Calculated properties

Compound & System & Functional & Remark & Result \\
\hline
Si on Al's site near the interface of amorphous Al2O3 on amorphous SiO2 & 4.9 Å into the amorphous Al2O3 from interface 2, at a site bonded to 5 O & TASK & one site in one model; includes a wider rearrangement of the stack; not converged with the cell's size; the same calculation in HSE06 missed its lab check & effective electron correlation energy, U_eff, of the defect in charge state 0 -0.42 eV \\
F-covered Si(110) with one adatom bound to each topmost Si & etch step (*Si)(*SiF)SiF2 + F(g) → (*SiF)SiF3 + *Si• (F• breaking the Si-Si back bond; once the site has reacted with 1 F2), periodic slab with a lateral area of 1.25 nm² & r²SCAN+rVV10 & - & shift in the cell's outward dipole moment in the adsorbed-product state, referenced to the surface before the step -0.03 e Å \\
vitreous SnO2 & one He atom & PBE0-D3(BJ) on r²SCAN+rVV10 geometries & not checked against measurements; a learned potential made the glass & solution energy at the most stable site (relative to the free gas, negative if bound, median of 5 cells) 0.25 eV \\
ZB GaAs & vacancy–beryllium complex (v_As–Be_Ga), m = 1 μB (q = +1) and 0 μB (q = 0), metastable geometry for q = +1 and 0 & DD-r²SCAN & one charge is never the lowest (negative U); one vibration describes it poorly; such values missed their lab check & energy of the effective phonon mode at charge +1, 1D configuration coordinate for the +1/0 transition 9 meV; S (q = 0, from the q = +1 geometry) 57; energy of the effective phonon mode at charge 0, 1D configuration coordinate for the +1/0 transition 13 meV; emission linewidth at 0 K for electron capture by the +1 charge state 0.14 eV \\
amorphous In-Ga-Zn-O (In:Ga:Zn = 1:3:2) & O atom (bonded to 1 In and 2 Ga; 2.88 Å from the defect) at an O vacancy (charge +2; the missing O was bonded to 3 Ga; nearest metals Ga at 1.9 Å, Ga at 2.1 Å, Ga at 2.4 Å, Ga at 3.3 Å and Ga at 3.3 Å) & HSE06 on r²SCAN geometries & such values missed their lab check; a learned potential made the glass; includes a lasting rearrangement of the glass & ¹⁷O quadrupole coupling C_Q (eQV_zz/h) 4.90 MHz \\
amorphous InGaZnO4 with a low mass density of 5.53 g cm⁻³ & O atom (bonded to 2 In and 1 Ga; to 2 In and 2 Ga without the defect; 3.17 Å from the defect) at interstitial H (charge -1; as H on metal; nearest metals Ga at 1.5 Å, Ga at 2.7 Å, Ga at 2.8 Å, Ga at 3.2 Å and Zn at 3.3 Å) & HSE06 on r²SCAN geometries & such values missed their lab check; a learned potential made the glass; usually not the lowest form at this charge; includes a lasting rearrangement of the glass & ¹⁷O quadrupole coupling C_Q (eQV_zz/h) 4.67 MHz \\
α-CaF2 & yttrium replacing calcium, net magnetization 1 μB (q = 0), 0 μB (q = -1), metastable geometry for q = 0 & HSE06 + one-dimensional multiphonon theory & one charge is never the lowest (negative U); such values missed their lab check badly, and real capture can be far faster & electron trapping cross-section at 300 K, direct multiphonon mechanism, trap charge 0 before capture 5.1e-14 cm²; electron trapping cross-section at 150 K, direct multiphonon mechanism, trap charge 0 before capture 6.9e-14 cm²; electron trapping cross-section at 450 K, direct multiphonon mechanism, trap charge 0 before capture 4.2e-14 cm²; electron capture coefficient Cn at 300 K by direct multiphonon capture, initial charge state 0 8e-07 cm³/s; apparent activation energy for thermally activated electron capture, from σn(T) near 300 K, capture at charge 0 -0.01 eV \\
wurtzite GaN & nitrogen-on-gallium antisite, charge +3, Cs symmetry, local vibrational mode: the 4th highest of 6, mostly of atoms other than the defect's N, in a phonon gap & r²SCAN & - & modal KE fraction (N neighbor, 1.31 Å from defect N) 0.35; fraction of the mode's kinetic energy on an N atom 1.40 Å from the defect N (larger fraction of 2 such atoms) 0.29; mode KE fraction on an N neighbour at 1.40 Å from the defect N (lower value of 2 such neighbours) 0.29 \\